MgScPt₄Ge₂ (Amm2, no. 38) was studied in PET-OMAD-S (machine-learned potential) (remark: without LO-TO splitting), where its highest optical phonon frequency at Γ equals 291 cm-1.

Ir2B3 (P63/mmc) was studied in HSE06 hybrid DFT (remark: without LO-TO splitting), where its highest optical phonon frequency at Γ equals 688 cm-1.

Within r2SCAN+D3(BJ), C₄H₆Cl₁₀Si₄ (P-1, no. 2) (at 4 GPa) (remark: without LO-TO splitting) is found to have a highest optical phonon frequency at Γ of 3107 cm-1.

ThCr2Si2-type BaCu₂S₂ (+1.5% uniaxial deformation along [110], cell otherwise fixed) was studied in PET-MAD-S 1.6 (machine-learned potential) (remark: without LO-TO splitting), where its highest optical phonon frequency at Γ equals 290 cm-1.

In5Ga2AsSb6 (R3m) was studied in PET-OMat-S (machine-learned potential) (remark: without LO-TO splitting), where its highest optical phonon frequency at Γ equals 224 cm-1.

BiSb₃S₃Te₃ (Imm2, no. 44) was studied in MACE-MPA-0 (machine-learned potential) (remark: doubtful: it relaxed to a cell whose proportions differ from the given one's by over 8%; without LO-TO splitting), where its highest optical phonon frequency at Γ equals 227 cm-1.

Within MACE-MPA-0 (machine-learned potential), MnFeAu₄Ga₂ (P4/mmm, no. 123) (remark: doubtful: it relaxed to a cell whose proportions differ from the given one's by over 8%; without LO-TO splitting) is found to have a highest optical phonon frequency at Γ of 174 cm-1.

Within r2SCAN+D3(BJ), C12H11Cl3CoN6 (P-1) (at 1 GPa) (remark: without LO-TO splitting) is found to have a highest optical phonon frequency at Γ of 3409 cm-1.

Within SevenNet-l3i5 (machine-learned potential), Re₂IrNi₃Ga₂ (P-4m2, no. 115) (remark: doubtful: it relaxed to a cell whose proportions differ from the given one's by over 8%; without LO-TO splitting) is found to have a highest optical phonon frequency at Γ of 229 cm-1.

Within r2SCAN+D3(BJ), C₁₈H₁₂ClN₃O₃ (P-1, no. 2) (at 8 GPa) (remark: without LO-TO splitting) is found to have a highest optical phonon frequency at Γ of 3379 cm-1.

Within PET-OMat-S (machine-learned potential), SrYFe₂O₅ (P4/mmm, no. 123) (remark: without LO-TO splitting) is found to have a highest optical phonon frequency at Γ of 560 cm-1.

Zn₃STe₂ (Imm2, no. 44) was studied in Stillinger-Weber (force field) (remark: without LO-TO splitting), where its highest optical phonon frequency at Γ equals 420 cm-1.

Within Stillinger-Weber (force field), Cd₅ZnSe₄Te₂ (P3m1, no. 156) (remark: without LO-TO splitting) is found to have a highest optical phonon frequency at Γ of 300 cm-1.

MgCoSn (P4/nmm, no. 129) was studied in DFT (PBEsol) (remark: without LO-TO splitting), where its highest optical phonon frequency at Γ equals 268 cm-1.

Within DFT (PBEsol), BaCdAsF (P4/nmm) (-0.75% uniaxial strain along [001]) (remark: without LO-TO splitting) is found to have a highest optical phonon frequency at Γ of 253 cm-1.

SrAuS₂ (C2/m, no. 12) was studied in MACE-MPA-0 (machine-learned potential) (remark: without LO-TO splitting), where its highest optical phonon frequency at Γ equals 314 cm-1.

Within PET-OMat-S (machine-learned potential), Mg₄In₂AsPN₈ (Pm, no. 6) (remark: without LO-TO splitting) is found to have a highest optical phonon frequency at Γ of 848 cm-1.

Within HSE06+D3, C₈H₁₀ (Pbca, no. 61) (-1.5% (100) biaxial strain) (remark: without LO-TO splitting) is found to have a highest optical phonon frequency at Γ of 3440 cm-1.

GeSn₅N₈ (F-43m, no. 216) was studied in PET-OMAD-S (machine-learned potential) (remark: without LO-TO splitting), where its highest optical phonon frequency at Γ equals 759 cm-1.

Sc2TeS (R-3m) was studied in PET-OMat-S (machine-learned potential) (remark: without LO-TO splitting), where its highest optical phonon frequency at Γ equals 327 cm-1.

Within HSE06 hybrid DFT, SrAgGe3 (I4mm) (remark: without LO-TO splitting) is found to have a highest optical phonon frequency at Γ of 218 cm-1.

Ru₁₂Al₂In (I4/m, no. 87) was studied in PET-OMat-S (machine-learned potential) (remark: without LO-TO splitting), where its highest optical phonon frequency at Γ equals 294 cm-1.

SrCu2F6 (C2/m) was studied in SevenNet-0 (machine-learned potential) (remark: without LO-TO splitting), where its highest optical phonon frequency at Γ equals 461 cm-1.

Within MACE-MPA-0 (machine-learned potential), CuAl₃P₂S₂ (P-4m2, no. 115) (remark: without LO-TO splitting) is found to have a highest optical phonon frequency at Γ of 446 cm-1.

Within SevenNet-l3i5 (machine-learned potential), Al3As2Se (P-3m1) (remark: without LO-TO splitting) is found to have a highest optical phonon frequency at Γ of 288 cm-1.

Within DFT (PBEsol), BaSr₂MgTe₄ (P2/m, no. 10) (remark: without LO-TO splitting) is found to have a highest optical phonon frequency at Γ of 172 cm-1.

LaYCu2O4 (P-3m1) was studied in WC (remark: without LO-TO splitting), where its highest optical phonon frequency at Γ equals 715 cm-1.

Ga3AuO6 (P-1) was studied in MACE-MPA-0 (machine-learned potential) (remark: without LO-TO splitting), where its highest optical phonon frequency at Γ equals 676 cm-1.

Within Stillinger-Weber (force field), Hg2Zn5Se7 (I-4m2) (remark: without LO-TO splitting) is found to have a highest optical phonon frequency at Γ of 332 cm-1.

Within EAM (force field), Ni₈PdAu₃ (P-6m2, no. 187) (remark: without LO-TO splitting) is found to have a highest optical phonon frequency at Γ of 238 cm-1.

TiAu₂Ga (P4/mmm, no. 123) was studied in DFT (PBEsol) (remark: without LO-TO splitting), where its highest optical phonon frequency at Γ equals 230 cm-1.

Cr4GaTe4Se4 (F-43m) was studied in SevenNet-0 (machine-learned potential) (remark: without LO-TO splitting), where its highest optical phonon frequency at Γ equals 261 cm-1.